First-principles data

* BaMgZn2Al (I-4m2): DFT (r2SCAN) Mg quadrupolar coupling constant C_Q (absolute value) 2.51 MHz, maximum magnesium nuclear quadrupole resonance (NQR) frequency 0.754 MHz, zz component of the Zn electric-field-gradient tensor in its principal axis system 3.09 ×10²¹ V/m², EFG asymmetry parameter η at the Zn site 0.72, Zn quadrupolar coupling constant C_Q (absolute value) 9.10 MHz, maximum zinc nuclear quadrupole resonance (NQR) frequency 2.52 MHz
* tetragonal MgNiPt2 (#139): DFT (r2SCAN) Ni quadrupolar coupling constant C_Q (absolute value) 31.3 MHz, maximum nickel nuclear quadrupole resonance (NQR) frequency 15.7 MHz
* tetragonal MgZrRuRh (#99): DFT (r2SCAN) Zr quadrupolar coupling constant C_Q (absolute value) 3.50 MHz, maximum zirconium nuclear quadrupole resonance (NQR) frequency 1.05 MHz, zz component of the Ru electric-field-gradient tensor in its principal axis system 0.96 ×10²¹ V/m², EFG asymmetry parameter η at the Ru site 0.00, Ru quadrupolar coupling constant C_Q (absolute value) 10.7 MHz, maximum ruthenium nuclear quadrupole resonance (NQR) frequency 3.22 MHz
* rhombohedral LiCo(CO3)2 (#148): r²SCAN+U Co quadrupolar coupling constant C_Q (absolute value) 1.48 MHz, maximum cobalt nuclear quadrupole resonance (NQR) frequency 0.318 MHz, zz component of the C electric-field-gradient tensor in its principal axis system 2.90 ×10²¹ V/m², EFG asymmetry parameter η at the C site 0.00, zz component of the O electric-field-gradient tensor in its principal axis system 12.5 ×10²¹ V/m², EFG asymmetry parameter η at the O site 0.89